Computed values

## Al₅WNbTi [P4/mmm], zinc replacing aluminum (next to 6 Al, 2 Nb, 2 Ti and 2 W), 1 in 20
r2SCAN meta-GGA results
substitutional energy: 0.21 eV

## Ag₅Pt₅Sr₂ [Pmmm], lithium replacing silver (12-fold site), 1 in 10
PET-OMat-S (machine-learned potential) results
substitutional energy: -0.67 eV

## In₂Sr₄N [I4₁/amd], boron replacing nitrogen, 1 in 4
r²SCAN+D3(BJ)-ATM results
remark: doubtful: it includes the strain energy of another functional's geometry
substitutional energy: 4.93 eV

## SnInMg₆ [P4/mmm], thallium replacing indium, 1 in 8
TM results
remark: doubtful: it includes the strain energy of another functional's geometry
substitutional energy: 0.21 eV

## InPd₄Y₅ [P4/mmm], calcium replacing yttrium (14-fold site), 1 in 20
PET-MAD-S 1.6 (machine-learned potential) results
substitutional energy: 0.32 eV

## SnGa₂MgN₄ [I4̄2m], indium replacing tin, 1 in 4
DFT (PBEsol) results
substitutional energy: 1.69 eV

## Ti5P3 [P63/mcm], V substituting for Ti (5-fold site), 1 in 20
PET-MAD-S 1.6 (machine-learned potential) results
substitutional energy: 0.77 eV

## ZrMoS4 [P-3m1], Br substituting for S (site 4 of 4), 1 in 32
MACE-MPA-0 (machine-learned potential) results
remark: doubtful: it includes the strain energy of another functional's geometry
substitutional energy: 0.53 eV

## GaAs [P4₂/mnm], tin replacing arsenic, 1 in 16
PBEsol+D3(BJ) results
remark: doubtful: it includes the strain energy of another functional's geometry
substitutional energy: 1.39 eV

## NiCoSi [Pnma], molybdenum replacing cobalt, 1 in 8
HSE06 hybrid DFT results
remark: doubtful: it includes the strain energy of another functional's geometry
substitutional energy: 0.39 eV

## Lu₂Ge₂O₇ [C2/m], nitrogen replacing oxygen (site 3 of 3), 1 in 21
r2SCAN meta-GGA results
substitutional energy: 4.99 eV

## Mg2Zn3S4Se [I-4m2], Cl substituting for S (next to 4 Zn), 1 in 12
r²SCAN+D3(BJ)-ATM results
substitutional energy: 2.08 eV

## LiNbO3-type TiMgO₃, bromine replacing oxygen, 1 in 24
HSE06 hybrid DFT results
substitutional energy: 5.99 eV

## ZrRb₂Cl₂I₄ [C2/m], niobium replacing zirconium, 1 in 4
r2SCAN meta-GGA results
substitutional energy: 2.74 eV

## PtFe₄ [I4/m], cobalt replacing platinum, 1 in 5
r2SCAN meta-GGA results
substitutional energy: 0.26 eV

## YScSe2 [R-3m], Cl substituting for Se, 1 in 14
AM05 results
remark: doubtful: it includes the strain energy of another functional's geometry
substitutional energy: 1.07 eV

## RhIr₂Nb [P4/mmm], molybdenum replacing niobium, 1 in 8
r²SCAN+SOC results
substitutional energy: 1.47 eV

## SnAg₂BeS₄ [I4̄2m], bismuth replacing tin, 1 in 4
PET-MAD-S 1.6 (machine-learned potential) results
substitutional energy: 1.26 eV

## Cu2HgSiS3Te [Cm], Sb substituting for Si, 1 in 4
SCAN+rVV10 results
remark: doubtful: it includes the strain energy of another functional's geometry
substitutional energy: 1.90 eV

## Cd4Se3Te [Amm2], Sb substituting for Te, 1 in 4
AM05 results
remark: doubtful: it includes the strain energy of another functional's geometry
substitutional energy: 1.59 eV

## Zn₃CdMg₂Te₆ [P1], indium replacing magnesium (site 2 of 2), 1 in 4
PET-OMat-S (machine-learned potential) results
substitutional energy: 1.53 eV

## CsCuS [Cmcm], Cl substituting for S, 1 in 12
SOGGA results
remark: doubtful: it includes the strain energy of another functional's geometry
substitutional energy: 1.31 eV

## CuBSe₂ [C2/m], arsenic replacing selenium (4-fold site), 1 in 16
PET-OMAD-S (machine-learned potential) results
substitutional energy: 0.90 eV

## A15 Ta3Au [Pm-3n], Ir substituting for Au, 1 in 8
HSE06 hybrid DFT results
remark: doubtful: it includes the strain energy of another functional's geometry
substitutional energy: -2.21 eV